Computed values

InGaZnO₄ (amorphous, low density, 5.24 g/cm³), In atom (bonded to 5 O; to 4 O without the defect; 3.15 Å from the defect) at an O vacancy (charge +2; the missing O was bonded to 2 In and 2 Zn; nearest metals Zn at 2.3 Å, Zn at 3.1 Å, In at 3.1 Å and In at 3.2 Å) / r²SCAN (remark: not checked against measurements; a learned potential made the glass; without the cell's charged background, about 0.2 eV higher per unit of positive charge; with the core hole its sign may differ) / initial-state ΔBE(In 1s) vs. the In mean in the defect-free film: 1.16 eV / change in the atom's initial-state In 1s binding energy on introducing the defect: 0.04 eV